First-principles data

According to rev-vdW-DF2 with spin-orbit coupling, a 5-layer stack of WS2 in AbA CaC AbA BaB AcA stacking (stacking listed bottom to top, anions in uppercase) (remark: not checked against measurements) has an average electrostatic potential at the atoms of layer 2 relative to those of layer 1 (layers numbered from the bottom) of 68.0 mV, an average electrostatic potential at the atoms of layer 3 relative to those of layer 2 (layers numbered from the bottom) of -60.3 mV, an average electrostatic potential at the atoms of layer 4 relative to those of layer 3 (layers numbered from the bottom) of -0.8 mV and an average electrostatic potential at the atoms of layer 5 relative to those of layer 4 (layers numbered from the bottom) of -67.7 mV. At the HSE06 on r2SCAN+rVV10 geometries level, a 4-layer stack of BN in Ab Bc Cb Bc stacking (sites lettered from the bottom, anions in capitals) (remark: not checked against measurements) shows an average electrostatic potential at the atoms of layer 2 relative to those of layer 1 (layers numbered from the bottom) of 133.0 mV, an average electrostatic potential at the atoms of layer 3 relative to those of layer 2 (layers numbered from the bottom) of 3.1 mV and an average electrostatic potential at the atoms of layer 4 relative to those of layer 3 (layers numbered from the bottom) of -22.5 mV. At the rev-vdW-DF2 with spin-orbit coupling level, the AbA–BcB–CaC–BcB stacking configuration of 4-layer MoS₂ (stacking listed bottom to top, anions in uppercase) (remark: not checked against measurements) shows an average electrostatic potential at the atoms of layer 2 relative to those of layer 1 (layers numbered from the bottom) of -52.8 mV, an average electrostatic potential at the atoms of layer 3 relative to those of layer 2 (layers numbered from the bottom) of -61.3 mV and an average electrostatic potential at the atoms of layer 4 relative to those of layer 3 (layers numbered from the bottom) of 51.1 mV. At the rev-vdW-DF2 level, a 5-layer stack of WSe2 in AbA BcB CaC AcA BaB stacking (stacking listed bottom to top, anions in uppercase) (remark: not checked against measurements) shows an average electrostatic potential at the atoms of layer 2 relative to those of layer 1 (layers numbered from the bottom) of -42.6 mV, an average electrostatic potential at the atoms of layer 3 relative to those of layer 2 (layers numbered from the bottom) of -52.4 mV, an average electrostatic potential at the atoms of layer 4 relative to those of layer 3 (layers numbered from the bottom) of -0.1 mV and an average electrostatic potential at the atoms of layer 5 relative to those of layer 4 (layers numbered from the bottom) of 41.8 mV. At the rev-vdW-DF2 level, a 3-layer stack of GaSe in AbbA BaaB AbbA stacking (sites lettered from the bottom, anions in capitals) (remark: not checked against measurements) shows an average electrostatic potential at the atoms of layer 2 relative to those of layer 1 (layers numbered from the bottom) of 11.3 mV and an average electrostatic potential at the atoms of layer 3 relative to those of layer 2 (layers numbered from the bottom) of -11.3 mV. According to HSE06 on r2SCAN+rVV10 geometries, a 4-layer stack of H-MoTe2 in AbA CaC BcB CbC stacking (stacking listed bottom to top, anions in uppercase) (remark: not checked against measurements) has an average electrostatic potential at the atoms of layer 2 relative to those of layer 1 (layers numbered from the bottom) of 59.1 mV, an average electrostatic potential at the atoms of layer 3 relative to those of layer 2 (layers numbered from the bottom) of 52.1 mV and an average electrostatic potential at the atoms of layer 4 relative to those of layer 3 (layers numbered from the bottom) of -7.4 mV. According to r2SCAN+rVV10, a 5-layer-thick MoSe₂ nanosheet stacked in the order AbA, CaC, AbA, CaC, AbA (stacking listed bottom to top, anions in uppercase) (remark: not checked against measurements) has an average electrostatic potential at the atoms of layer 2 relative to those of layer 1 (layers numbered from the bottom) of 53.9 mV, an electron transfer into layer 2 from the underlying layer 1 of -1.58 ×10¹² cm⁻², an average electrostatic potential at the atoms of layer 3 relative to those of layer 2 (layers numbered from the bottom) of -45.7 mV, an electron transfer into layer 3 from the underlying layer 2 of 1.54 ×10¹² cm⁻², an average electrostatic potential at the atoms of layer 4 relative to those of layer 3 (layers numbered from the bottom) of 45.7 mV and an electron transfer into layer 4 from the underlying layer 3 of -1.54 ×10¹² cm⁻². According to LDA, a 4-layer stack of InSe in AbbA BccB CaaC AbbA stacking (stacking listed bottom to top, anions in uppercase) (remark: not checked against measurements) has an average electrostatic potential at the atoms of layer 2 relative to those of layer 1 (layers numbered from the bottom) of 7.5 mV, an average electrostatic potential at the atoms of layer 3 relative to those of layer 2 (layers numbered from the bottom) of -10.7 mV and an average electrostatic potential at the atoms of layer 4 relative to those of layer 3 (layers numbered from the bottom) of -33.1 mV.